First-principles data

Task: estimate the HSE06 result for a sheet of SnGeSTe (space group Pm) (2 layers) (remark: doubtful).
Answer: CBM depth below vacuum 4.63 eV